First-principles data

amorphous-phase InGaZnO4, O atom (bonded to 2 In and 1 Ga; 2.93 Å from the defect) at an O vacancy (charge 0; the missing O was bonded to 2 In and 2 Ga; nearest metals In at 1.6 Å, Ga at 2.0 Å, Ga at 2.4 Å, In at 2.6 Å and Zn at 2.9 Å) | r2SCAN (remark: not checked against measurements; a learned potential made the glass; with the core hole its sign may differ) | initial-state O 1s binding energy relative to the average for oxygen in the defect-free film: 0.10 eV | O 1s binding energy shift without final-state effects, relative to the same atom in the absence of the defect: 0.23 eV